Calculated properties

Formula  Case  Functional  Remark  Result
reaction Zr(CH3O)(MeCp)2(CH3)* → Zr(cyclo[C(CH3)CHCCHCH])(CH3O)(MeCp)(CH3)* + H* on Al-terminated D023-ZrAl3(110)  -  optB88-vdW//rev-vdW-DF2  this method puts whole depositions too far uphill  reaction energy (each species adsorbed separately) -0.39 eV
2×1-reconstructed Ge(001), otherwise H-terminated  reaction BCl3(g) → BCl2* + Cl* (dissociative adsorption; BCl2 goes to the Ge atom and Cl to the Sn atom) at neighbouring atoms of two dimers in one row (bare Ge and bare Sn), slab model with a 2.56 nm² lateral cell  HSE06-D3(BJ)//r2SCAN+rVV10 with a ωB97M-V cluster correction  not checked against measurements  reaction energy (from the separated reactants to the product) -1.80 eV
reaction Cu(Cp)* + O* → Cu(cyclo[CCHCHCHCH])* + OH* on Cu(111)  -  RPBE//rev-vdW-DF2  this method puts whole depositions too far uphill; an adsorbate's ring lies on the surface, and has nearly left its metal  reaction energy (each species adsorbed separately) 0.86 eV
*CH$_{3}$CCH$_{2}$ → *CH$_{3}$CCH + *H on NiAl(100) (Al-terminated)  -  rev-vdW-DF2  not checked against measurements  reaction energy (each species adsorbed separately) -0.35 eV
*Si$_{2}$H$_{6}$ + *Cl → *SiH$_{3}$SiH$_{2}$ + *HCl on tetragonal MoSi$_{2}$(112), Si-terminated, with 4.8 Cl/nm² preadsorbed  slab area 1.24 × 10⁻¹⁴ cm² per cell  optB88-vdW//rev-vdW-DF2  not checked against measurements; the surface itself rearranges; the layer rearranges into a higher form than its reference, and a lower one may exist  reaction energy (each species adsorbed separately) 0.60 eV
surface reaction SiHF$_{2}$(a) → SiHF(a) + F(a) on the Si termination of HfSi(210) (unit cell axes b < c < a)  -  RPBE//rev-vdW-DF2  not checked against measurements  reaction energy (each species adsorbed separately) -0.26 eV
CH$_{3}$CCHC(CH$_{2}$)O* → CH$_{2}$CCHC(CH$_{2}$)O* + H*, Al/Cu-terminated η2-CuAl(001), axes b < c < a  -  RPBE//rev-vdW-DF2  not checked against measurements  reaction energy (each species adsorbed separately) 0.69 eV
amorphous Si$_{2}$N$_{2}$O surface with 1.7 NH$_{2}$/nm², 3.4 OH/nm² and 3.4 NH/nm²  etch step (*N)(*O)2Si(NH2) + HF(g) + NH3(g) → (*N)(*O)2SiF + NH3(g) + NH3(g) (HF replacing NH2, with NH3 as the proton's relay), reacting Si: initial d(Si-O) = 1.63, 1.64 Å, d(Si-N) = 1.71, 1.72 Å, 1.71 Å bond broken, 1.18 nm² supercell  r2SCAN+rVV10  not checked against measurements; its edge-sharing tetrahedra may be unusually reactive; one patch of a glass that a learned potential made; one site of one small amorphous model; the surface is metastable, as it has a lower form  reaction energy (from the separated reactants to the separated products) -0.91 eV; reaction energy (from the separated reactants to the adsorbed products, before desorption) -2.22 eV; desorption energy of both gaseous products 1.31 eV
SiH$_{2}$Cl$_{2}$* → SiHCl$_{2}$* + H* on Ru/Si-terminated RuSi(110) (CsCl-type) with 7.2 Cl per nm² already adsorbed  slab area 0.97 × 10⁻¹⁴ cm² per cell  rev-vdW-DF2  not checked against measurements; the layer rearranges into a higher form than its reference, and a lower one may exist; an adsorbed state may be short-lived  reaction energy (each species adsorbed separately) 0.02 eV
IrF$_{6}$ + H → IrF$_{5}$ + HF reaction with all species adsorbed on Ir(100)  -  rev-vdW-DF2  this method puts whole depositions too far uphill  reaction energy (each species adsorbed separately) -0.97 eV
H loss from Si$_{2}$H$_{6}$* to give SiH$_{3}$SiH$_{2}$* and H* on the Si-terminated (110) facet of Mo$_{3}$Si already carrying 5.9 I adatoms per nm²  slab area 1.35 × 10⁻¹⁴ cm² per cell  r2SCAN+rVV10//rev-vdW-DF2  not checked against measurements; it may split as it lands  reaction energy (each species adsorbed separately) 0.09 eV
breakdown of CH$_{2}$C(CH)CH already adsorbed on Al/Ru-terminated RuAl(110) into CH$_{2}$CCH* and CH*  -  RPBE//rev-vdW-DF2  not checked against measurements  reaction energy (each species adsorbed separately) -0.78 eV
reaction SiH3Cl* → SiH2Cl* + H* on Si-terminated MnP-type RhSi(011) (axes b < a < c) precovered with 4.4 CH2CHCH2 per nm²  slab area 1.58 × 10⁻¹⁴ cm² per cell  optB88-vdW//rev-vdW-DF2  not checked against measurements; an adsorbed state may be short-lived; the layer rearranges into a higher form than its reference, and a lower one may exist  reaction energy (each species adsorbed separately) -0.50 eV
reaction HMe-amd* → Me-amd* + H* on Al/Cu-terminated θ-CuAl2(101)  HMe-amd: N,N'-dimethylacetamidine, Me-amd: N,N'-dimethylacetamidinate  RPBE//rev-vdW-DF2  not checked against measurements  reaction energy (each species adsorbed separately) -0.33 eV
surface dissociation step SiFCH₃* + * → SiCH₃* + F* on Co/Si-terminated CoSi₂(110)  -  optB88-vdW//rev-vdW-DF2  not checked against measurements  reaction energy (each species adsorbed separately) -0.07 eV
a-HfSiO$_{4}$  reaction Si-O + HBr → Si-Br + H-O of one molecule with one Si-O bond, at one 1.6 Å bond selected for low transition-state and product energies, attacked Si coordinated by 4 O, leaving O by 2 Si, Si–O–Si angle 130°  r2SCAN on r2SCAN+rVV10 geometries  the same calculation in r2SCAN+rVV10 missed its lab check on reaction energies; a learned potential made the glass; the search is unsure in glasses with a metal; the attacked bond doesn't fully break  reaction energy (from the free gas and the empty glass, negative if favourable) -0.08 eV
reaction Zr(CH3O)(MeCp)2(CH3)* + H* → Zr(CH3O)(MeCp)(CH3)* + MeCpH* on Si-terminated ZrSi2(021) (axes c < a < b)  MeCpH: 1-methylcyclopentadiene  r2SCAN+rVV10//rev-vdW-DF2  this method puts whole depositions too far uphill  reaction energy (each species adsorbed separately) -0.52 eV
HF(ads) → F(ads) + H(ads) on Rh(111) with 11.9 F atoms per nm² preadsorbed  slab area 1.01 × 10⁻¹⁴ cm² per cell  RPBE//rev-vdW-DF2  not checked against measurements; an adsorbed state may be short-lived  reaction energy (each species adsorbed separately) 2.72 eV
the reaction Hf(N(CH3)2)4(NH2)* → Hf(HN(CH3)2)(N(CH3)2)3(NH)* on Hf/N-terminated HfN(100)  -  RPBE//rev-vdW-DF2  this method puts whole depositions too far uphill  reaction energy (each species adsorbed separately) 0.08 eV
a-Si$_{3}$N$_{4}$ with 4.3 NH$_{2}$/nm² and 4.3 NH/nm²  etch step (*N)SiF3 + HF(g) + HF(g) → *NH + HF(g) + SiF4(g) (HF breaking the last Si-N back bond, with a second HF as the proton's relay; once the site has reacted with 2 HF), Si site, reactant r(Si-F) = 1.57, 1.58, 1.59 Å and r(Si-N) = 1.68 Å, rupture of the 1.68 Å bond, A$_{cell}$ = 1.16 nm²  HSE06-D3(BJ)//r2SCAN+rVV10  not checked against measurements; its edge-sharing tetrahedra may be unusually reactive; one patch of a glass that a learned potential made; one site of one small amorphous model; the by-product is still bonded; the reference surface relaxed to a lower form; the surface is metastable, as it has a lower form  reaction energy (from the separated reactants to the adsorbed products, before desorption) -1.07 eV
reaction Ti(CH3CH(CH3)O)2* → Ti(CH3CH(CH2)O)(CH3CH(CH3)O)* + H* on Si/Ti-terminated C54-TiSi2(131) (axes a < b < c)  -  optB88-vdW//rev-vdW-DF2  this method puts whole depositions too far uphill  reaction energy (each species adsorbed separately) 0.33 eV
otherwise clean GaN(10$\bar{1}$0) under −1.5% in-plane strain  reaction CH3* + H* → CH4(g) (recombinative desorption) at two bonded surface atoms (Ga-CH3 and N-H), slab model with a 1.28 nm² lateral cell  RPBE//r2SCAN+rVV10  not checked against measurements  reaction energy (to the separated products) 1.13 eV; reaction energy (to the adsorbed products, before desorption) 1.25 eV; desorption energy of the gaseous product -0.12 eV
amorphous SiO2 of low density  reaction Si-O + NH3 → Si-NH2 + H-O of one molecule with one Si-O bond, at one 1.63 Å bond picked for a low transition state, with the attacked Si bonded to 4 O, and the leaving O to 2 Si at an angle of 125° to the bond  PBE0-D3(BJ) on r2SCAN+rVV10 geometries  the same calculation in r2SCAN+rVV10 missed its lab check on reaction energies; the glass is a bond-switching model  reaction energy (from the free gas and the empty glass, negative if favourable) 0.21 eV
Mo(NH$_{3}$)(PF$_{3}$)$_{3}$* dissociation to Mo(NH$_{2}$)(PF$_{3}$)$_{3}$* and H* on the Mo/N termination of β-Mo$_{2}$N(001)  -  rev-vdW-DF2  this method puts whole depositions too far uphill  reaction energy (each species adsorbed separately) -1.31 eV